HISS run on diamond cubic Si (Fd-3m), Pt on Si's site next to interstitial Na, net spin 0 μB at charge +1 and 1 μB at charge 0 (remark: the spin is unsure; the carrier changes its orbital on the way; from an extrapolated curve; such barriers missed their lab check, and real ones can be far lower) finished: classical electron-capture energy barrier from the crossing of the configuration-coordinate curves, initial charge +1 = 0.85 eV